Crystal	Symmetry	Case	lab value	Theory	Remark	Result
Lu2O2Te	P-3m1	+0.5% biaxial strain in the (10-10) plane	-	PET-OMat-S (machine-learned potential)	-	lowest optical phonon at the zone centre (negative if imaginary) 96.02 cm⁻¹
trigonal RbMgSbBr6	P312	-	-	PET-OMat-S (machine-learned potential)	without LO-TO splitting	highest zone-center phonon 234 cm-1
cubic NiAlGe	F-43m	+2.4% strain applied along the [110] axis	-	HSE	-	density of states within about 0.2 eV of the Fermi level 0.271 states/eV per atom; mean Fermi velocity 11.02 10⁵ m/s; energy relative to the unstrained cell 3.543 meV/atom; uniaxial stress, positive in tension 3.873 GPa
Cu2O	Pn-3m	-	band gap 2.2 eV (direct)	B3LYP	-	theoretical band gap 2.52 eV
cubic HfZrMoCu	F-43m	-	-	GGA-PBEsol	-	theoretical band gap 0.00 eV
tetragonal Nb2VMn3	P4/mmm	-	-	GGA-PBEsol	-	bulk modulus 245 GPa
InSbS3	Cmc21	-	-	HSE06+D3(BJ)	-	electron effective mass 0.30 m_e
monoclinic Sr2Sc2O5	C2/m	-	-	MS-PBEl	-	theoretical smallest direct gap 3.946 eV
triclinic Y5ScWO12	P1	-	-	GGA-PBEsol	doubtful	electron effective mass 3.59 m_e
tetragonal ordered SrS0.5Se0.5	P4/mmm	ε_biax = -2.25% in the (110) plane	-	HSE06+BSE	-	refractive index at 589 nm with excitons 2.472
NbRh2Al3	P4/mmm	-1% biaxial strain in the (001) plane	-	r2SCAN+rVV10	-	density of states within about 0.2 eV of the Fermi level 0.350 states/eV per atom; energy relative to the unstrained cell 2.678 meV/atom; mean in-plane stress, positive in tension -3.139 GPa
cubic NaYRuH6	F-43m	-	-	PBE0	-	bulk modulus 72 GPa
K2AgSbO4	I-4	+2% biaxial strain in the (001) plane	-	r²SCAN	-	mean electronic relative permittivity 3.286; long-wavelength refractive index (mean over directions) 1.813
monoclinic PdPtAuCu2	Cm	P = 10 GPa	-	r²SCAN	-	lattice constant a 8.185 Å; lattice constant b 3.877 Å; lattice constant c 5.717 Å; density 15.30 g/cm³; mean distance to the nearest neighbour 2.579 Å; shortest distance from Pt to its first shell of neighbours 2.576 Å
SrAg2Se2	R-3m	-	-	GGA-PBEsol	without LO-TO splitting	highest zone-center phonon 150 cm-1
Zr4SiC2S	P-6m2	-	-	GGA-PBEsol	-	formation energy -1.17 eV/atom